Calculated properties

aluminum diffusion along the (10-13)[1-210] symmetric tilt grain boundary in hexagonal close-packed ruthenium | PBEsol (remark: the same calculation in r2SCAN missed its lab check) | segregation energy relative to the most stable site in bulk Ru (negative = favourable) -0.55 eV